DFT results

According to DFT-r2SCAN, a D022-Ga₃Ti(100) slab in I4/mmm, #139 (7.5 Å film) has a N(E) within ~0.2 eV of E_F of 0.647 states/eV per atom.

At the DFT-PBEsol level, a Sn₈AuNi(010) slab in C222, #21 (5.7 Å film) (remark: doubtful: the k-mesh, or the interpolation on it, may be too coarse) shows a N(E) within ~0.2 eV of E_F of 0.191 states/eV per atom.

According to DFT (LDA), InAgYNa in P4mm, #99 has a N(E) within ~0.2 eV of E_F of 0.650 states/eV per atom.

According to PW91, a NiAs₂(111) slab in Fm3̄m, #225 (16.7 Å film) has a N(E) within ~0.2 eV of E_F of 0.404 states/eV per atom.